First-principles data

rev-vdW-DF2//r²SCAN+rVV10 predicts that the reaction HfCl4 → HfCl3* + Cl* on Ru(0001) with 1 ML of H in fcc hollow sites (1.01 nm² cell) (remark: not checked against measurements) has an energy change from isolated reactants to adsorbed products, surface annealed of -0.02 eV.
rev-vdW-DF2 gives the elementary step Mo(HBr)(NH₂)Br₂* → Mo(NH₂)Br₂* + HBr* on the Mo/N termination of β-Mo₂N(001) (remark: this method missed its lab check) an intrinsic activation energy of the surface step, from the adsorbed reactant of 0.44 eV.
DD-r²SCAN gives F on O's site next to a vacancy of La in hexagonal La2O3 (P-3m1) (in its lowest form at each charge) (remark: not checked against measurements) a trace of the relaxation volume tensor for q = -4, EF at the VBM of 12.3 Å3, a relaxation volume for q = -4, EF at the CBM of 10.4 Å3, a dE_f/dε_∥ ((001) biaxial strain, tension positive, charge state -4, EF = E_VBM) of -234 meV/%, a minimum ∂E_form/∂ε over orientations, uniaxial tension along [100] with lateral relaxation, charge state -4, Fermi level at Ev of -53 meV/% and a maximum strain derivative of the defect formation energy over orientations, uniaxial tension along [100], charge state -4, Fermi level at the VBM of -41 meV/%.
r²SCAN+rVV10 gives initially clean Mo(110) after adsorption of 3.6 S atoms per nm² (0.84 nm² cell) (remark: from a provisional projection) a pre-modification mean ICOHP of the Mo-Mo back bonds that survive, at surface Mo that becomes bonded to 1 added S of -2.27 eV and a mean ICOHP of the intact Mo–Mo back bonds after modification, for surface Mo bonded to 1 added S of -2.12 eV.
RPBE gives diffusion of the W self-interstitial along the (112)[1-10] symmetric tilt grain boundary in C11b WSi2 (remark: not checked against measurements) an energy change on moving the defect from bulk WSi₂ to the boundary (negative if energetically favourable) of -6.11 eV.
PBEsol (partly with r²SCAN force constants) + T-matrix and Boltzmann transport predicts that interstitial B in diamond-cubic Ge (Fd-3m) (charge +1, no free-carrier scattering, 1e20 defects/cm³) (remark: the same calculation in r2SCAN missed its lab check on dopants that give free carriers; from a small supercell, whose images affect the defect strongly; the host's gap nearly or wholly closes in this functional; the force constants are rough) has an average phonon-defect relaxation rate 1/τ at 0.5 THz, force-constant change only of 0.0091 ns⁻¹, an average phonon-defect relaxation rate 1/τ at 1 THz, force-constant change only of 0.29 ns⁻¹, an average phonon-defect relaxation rate 1/τ at 1.5 THz, force-constant change only of 7.0 ns⁻¹, an average phonon-defect relaxation rate 1/τ at 2 THz, force-constant change only of 45 ns⁻¹, an average phonon-defect relaxation rate 1/τ at 3 THz, force-constant change only of 100 ns⁻¹ and an average phonon-defect relaxation rate 1/τ at 4 THz, force-constant change only of 58 ns⁻¹.
HSE06 (partly with r²SCAN force constants) + T-matrix and Boltzmann transport gives C-site Pt (Pt(C)) in 4H-carborundum (4H polytype, quasi-cubic (k) C site, neutral, 1e20 defects/cm³) (remark: the same calculation in r2SCAN missed its lab check; from a small supercell, whose images affect the defect strongly) an average phonon-defect relaxation rate 1/τ at 2 THz, force-constant change only of 0.27 ns⁻¹, an average phonon-defect relaxation rate 1/τ at 3 THz, force-constant change only of 1.6 ns⁻¹, an average phonon-defect relaxation rate 1/τ at 4 THz, force-constant change only of 6.4 ns⁻¹, an average phonon-defect relaxation rate 1/τ at 6 THz, force-constant change only of 74 ns⁻¹, an average phonon-defect relaxation rate 1/τ at 8 THz, force-constant change only of 160 ns⁻¹ and an average phonon-defect relaxation rate 1/τ at 12 THz, force-constant change only of 120 ns⁻¹.
r²SCAN on r²SCAN+rVV10 geometries gives a Si atom (in H4NSi3; bonded to 2 H and N, and to 2 Ir of the surface) of reacted trisilylamine (split into H4NSi3 (on Ir and O) and 5 × H (on Ir)) on Ir(111), with a quarter layer of O in fcc hollows (2×2) (coverage 0.98 per nm²) (remark: other products may be lower) a ground-state Bader charge of Si of 2.41 e, a Bader charge of Si with the core hole (hole charge included) of 1.52 e and a Bader electron gain ΔN of the adsorbate in response to core ionization (overestimates the transferred charge) of 1.20.
r²SCAN+rVV10 predicts that SiMe3(NHSiMe3) adsorbed on fluorinated monoclinic HfO2(001), with 7.6 bridging F per nm² (coverage 0.95 per nm², intact) (remark: one of several forms of this termination; the surface is metastable, as it has a lower form) has a shortest C(adsorbate)-Hf(surface) bond length of 2.85 Å and a maximum change in Si–C bond length upon adsorption of 0.022 Å.
LAK ΔSCF on r²SCAN geometries gives a Ga atom (with a share of the trapped electrons; neighbours O at 1.85, 1.85 and 1.97 Å; nearest metal Ga at 2.51 Å; 1.62 Å from the defect) at an O vacancy (charge 0; the missing O was bonded to 3 Ga; nearest metals Ga at 1.4 Å, Ga at 1.6 Å, Ga at 2.1 Å, Ga at 2.8 Å and Ga at 3.4 Å) in amorphous In-Ga-Zn oxide (In:Ga:Zn = 1:4:1) (remark: not checked against measurements; a learned potential made the glass) a Ga 2p BE shift vs. mean Ga BE of the defect-free film of -0.98 eV.
r²SCAN+rVV10 gives Co_6 on the (101) surface of α-cristobalite SiO₂ bearing 4.9 F atoms per nm² (lowest flat-lying form) a shortest Co-Co bond length in the cluster of 2.26 Å, a nearest-neighbor distance to a surface O atom of 2.29 Å, a Bader charge transfer from the cluster to the support (positive when the cluster loses electrons) of 0.22 e, a total Hirshfeld spin moment of the cluster of 12.0 Bohr magnetons and an adhesion energy relative to the free cluster frozen in its supported geometry (positive = bound) of 1.01 eV.
r²SCAN + a Boltzmann size-effect model predicts that vanadium aluminium carbide MAX phase ((11-20) top surface, current along [1-100], single crystal with fully diffuse surfaces) (remark: not checked against measurements; its bulk resistivity comes from a calculation that missed its lab check) has a 295 K resistivity of a square nanowire, 5 nm × 5 nm cross-section of 28.1 μΩ-cm, a 295 K resistivity of a square nanowire, 10 nm × 10 nm cross-section of 21.0 μΩ-cm and a 295 K resistivity of a square nanowire, 20 nm × 20 nm cross-section of 17.3 μΩ-cm.
PBE0-D3(BJ)//ωB97X-D3(BJ) gives gaseous SiH3(iPr-amd) (name: (N,N'-diisopropylacetamidinato)silane) (remark: not checked against measurements; the ion is at best metastable) an anion VDE of 0.74 eV.
ωB97X-D3(BJ) predicts that gaseous Mn(allyl)2⁺ (quintet, rearranged, cation of: bis(allyl)manganese) has a d_min(Mn–C) of 2.141 Å.
HSE06 ΔSCF on r²SCAN+rVV10 geometries gives a C atom (bonded to 3 H and C; one of 4 alike) of intact adsorbed Hf(NEtMe)4 on clean monoclinic ZrO₂(1̄11) surface (coverage 0.75 per nm²) (remark: not checked against measurements) a C 1s binding energy shift relative to C bonded to 3 H and one C in gas-phase Hf(NEtMe)4 of -0.36 eV.
r²SCAN ΔSCF predicts that a B–O defect pair (B(Ga)–O(As)) in gallium monoarsenide (charge -1, atom: B with 1 O at 1.31 Å and 2 As at 2.13 Å, part of the defect) (remark: such values missed their lab check, which had only other elements; one k-point can split like atoms by about 0.3 eV) has a B 1s binding energy minus that of boron substituting for gallium in charge state 0 of 0.35 eV, a B 1s BE shift due to initial-state effects, relative to the B-on-Ga defect at q = 0 of -0.35 eV and a final-state component of the B 1s CLS (vs. B_Ga with q = 0) of 0.70 eV.